DFT results

MACE-MPA-0 (machine-learned potential) gives Cd4SSeTe2 [P3m1, #156] a G_Hill of 13.18 GPa, an aggregate Young's modulus Y (VRH) of 35.43 GPa, an elastic stiffness c11 of 55.64 GPa, an elastic stiffness c12 of 30.84 GPa, an elastic stiffness c13 of 24.64 GPa and an elastic stiffness c33 of 68.97 GPa.